Computed values

Crystal; Symmetry; Method; Specific surface energy [J m-2]
LuHfTaN4(10-1) surface; P21/c, no. 14; r²SCAN; 1.61